Simulation summary

## ZnMoN2 (P63/mmc), biaxially strained by +1.5% in the (10-10) plane, cell otherwise fixed
r2SCAN meta-GGA results
E(ε) − E(0): 8.456 meV per atom
⟨σ_∥⟩ (tension positive): 8.873 GPa

## CaAgTeCl (R-3m)
TM results
electron effective mass: 0.27 m0